Calculated properties

* reaction SiI2CH3* → CH3* + SiI2* on Mo/Si-terminated tetragonal MoSi2(110): rev-vdW-DF2 (remark: this method missed its lab check) activation energy from the adsorbed reactant 2.02 eV